First-principles data

- In2KI3 in #139: r²SCAN+rVV10 shifted to the HSE06 gap long-wavelength limit of the optical refractive index n_∞ 2.37, high-frequency dielectric constant 5.62, refractive index n (λ = 589 nm) 2.83, static electronic birefringence 0.104, birefringence at 589 nm 0.416, direct-transition absorption onset at α = 1 × 10⁴ cm⁻¹ 2.10 eV
- rubidium bisulfate in #7: r²SCAN shifted to the HSE06 gap long-wavelength limit of the optical refractive index n_∞ 1.51, high-frequency dielectric constant 2.29, refractive index n (λ = 589 nm) 1.52, static electronic birefringence 0.022, birefringence at 589 nm 0.023, V-number 87; vs experiment: RbHSO4 (orthorhombic): refractive index = 1.473 (at 589 nm)
- protactinium tetrabromide in #141: r²SCAN+rVV10 shifted to the HSE06 gap long-wavelength limit of the optical refractive index n_∞ 2.00, high-frequency dielectric constant 4.01, refractive index n (λ = 589 nm) 2.05, static electronic birefringence 0.059, birefringence at 589 nm 0.067, V-number 27
- Cr2BrCl3 in #6: r²SCAN+U+rVV10 shifted to the HSE06 gap long-wavelength limit of the optical refractive index n_∞ 1.85, high-frequency dielectric constant 3.43, refractive index n (λ = 589 nm) 1.89, static electronic birefringence 0.138, birefringence at 589 nm 0.148, V-number 30